ordered SrAl0.25In0.75Sn (P3m1) by GGA-PBEsol => energy of mixing from SrInSn and SrAlSn in the P63/mmc structure 5.26 meV/atom
Mg2SiSe6S (R3), two-dimensional (2D) nanosheet, 2L by HSE (remark: doubtful: the step to a band edge, which was taken from another method's bands, may not hold here) => electron affinity 4.63 eV
SnGeSi (Cm), (010) surface, 4.2 Å film, hydrogen-capped by HSE => ionization potential 5.42 eV
silica, film, in (110) orientation,, ~12 Å thick by DFT-LDA => computed smallest direct gap 3.900 eV
InCuAuLi (F-43m), In_{Au}^×, supercell size: 32 atoms by GGA-PBEsol => density of states within about 0.4 eV of the Fermi level 0.269 states/eV per atom
ordered Cd0.5Zn0.5Se0.5Te0.5(11-20) (R3m), 15.3 Å thick film by revPBE+D3 => computed smallest direct gap 1.389 eV
ordered Ta1.5Nb1.5PN2 (P1) by GGA-PBEsol => mean distance from N to its 6 nearest neighbours 2.314 Å
HfSnS4 (P-3m1), Sb substituting for Hf, 11.1% Sb by PBE+D3(BJ) => lattice constant a 3.649 Å, lattice constant c 11.56 Å, mean distance from the doped site to its 6 nearest neighbours 2.604 Å, change in volume per atom 0.420 %